First-principles data

[detailed balance with unit sticking on rev-vdW-DF2] HCl on the Co/Si-terminated (110) surface of CoSi2 (remark: this method missed its lab check on binding energies): lg(k_des/s⁻¹) at T = 200 °C = 11.7, lg(k_des/s⁻¹) at T = 300 °C = 12.0, lg(k_des/s⁻¹) at T = 400 °C = 12.2
[PBE0-D3(BJ)//ωB97M-V] gas-phase reaction NbH5 + H2O → NbH4(OH) + H2 (remark: not checked against measurements; the reactants first form a complex; the barrier from the reactants' complex may be much higher): enthalpy of activation at 298 K (one step, relative to separated reactants) = -76.3 kJ/mol
[RPBE-D3//r²SCAN+rVV10] InMe3 adsorbed on bare rutile SnO2(110), coverage 0.78 per nm², reacted: split into InC2H6 (on O) and CH3 (on O), 1 In-C bond opened (remark: not checked against measurements; electrons probably enter the slab's conduction band, so it's sensitive to the cell and method; depends on the slab's thickness): reactive adsorption energy E_ads vs. gas-phase adsorbate (more negative = stronger binding) = -3.10 eV
[rev-vdW-DF2] atomic Nb adlayer on Si-terminated NbSi2(10-12), slab cell with a surface area of 1.53 nm²: work function at an adsorbate density of 0.7 nm⁻² = 4.56 eV, mean atoms-in-molecules (Bader) net charge per adsorbate at 0.7 per square nanometre = 0.64 e
[r²SCAN] amorphous indium gallium zinc oxide with an atomic ratio of In:Ga:Zn = 1:4:1, O atom (bonded to 2 In, 1 Ga and 1 Zn; 3.56 Å from the defect) at an O vacancy (charge 0; the missing O was bonded to 1 In and 2 Ga; nearest metals Ga at 1.3 Å, Ga at 1.6 Å, In at 2.2 Å, In at 3.4 Å and Ga at 3.4 Å) (remark: not checked against measurements; a learned potential made the glass; with the core hole its sign may differ): initial-state O 1s core-level binding energy shift relative to the O average in the defect-free film = 0.10 eV, change in the atom's initial-state O 1s binding energy on introducing the defect = -0.13 eV
[r²SCAN (VASP)] silicon carbide (P6_3mc), substitutional C on the Si site at the (5,3) triple Shockley stacking fault on the (0001) plane, 4H polytype, Zhdanov notation read towards the Si face, charge state 0: relaxation volume Ω_rel in the bulk-like region distant from the fault = -9.7 Å^3
[rev-vdW-DF2] CH3N(CH3)CH2CHN(CH3)CH3(ads) → CH3N(CH3)CH2CHN(CH2)CH3(ads) + H(ads) on Si-terminated NiSi2(111) (remark: not checked against measurements): reaction energy for separately adsorbed reactants and products = 0.22 eV
[RPBE//rev-vdW-DF2] conversion of surface-bound NH3 to surface-bound NH2 and one H adatom on Rh(111) with acac preadsorbed at an areal density of 1.9 nm⁻², 1.57 nm² cell, acac: acetylacetonate (remark: any barrier to entering the layer is left out): apparent activation barrier, referenced to the gas-phase reactant = 1.02 eV